Computed values

When Ca5Pd2Ga [I4/mcm] is calculated with r2SCAN, the shear modulus is 20 GPa and the Young's modulus is 51 GPa. We ran r2SCAN on CuGa3P2S2 [P-4m2, #115] and found that its shear modulus is 47 GPa and its Young's modulus is 119 GPa. We ran r2SCAN on Mg2Cr8Ir4Pd9Ag [P4/mmm, #123] and found that its shear modulus is 84 GPa and its Young's modulus is 216 GPa. We ran r2SCAN on Mn2Co5Ir13 [Cm, #8] and found that its shear modulus is 161 GPa and its Young's modulus is 407 GPa. When Sc4TaC3SBr [R3m, #160] is calculated with r2SCAN, the shear modulus is 95 GPa and the Young's modulus is 230 GPa. When Sc3Ru2GaGe2 [Cmcm, #63] is calculated with r2SCAN, the shear modulus is 54 GPa and the Young's modulus is 141 GPa. We ran PBEsol on ordered Ti3In0.5Ga0.5 [P-6m2, #187] and found that its shear modulus is 52 GPa and its Young's modulus is 137 GPa. When FeIr3 [Pm-3m, #221] is calculated with r2SCAN, the shear modulus is 162 GPa and the Young's modulus is 414 GPa.